First-principles data

Crystal, Method, Remark, Reaction energy for dissociation at 0 K [eV]
gas-phase dissociation Mo(NtBu)(NMe2)⁻ → Mo(NMe2)⁻ + NtBu, ωB97M-V//ωB97X-D3(BJ), not checked against measurements, 4.82
gas-phase dissociation HfCp(OH)3⁺ → Hf(OH)3 + Cp⁺, ωB97M-V//ωB97X-D3(BJ), not checked against measurements, 4.24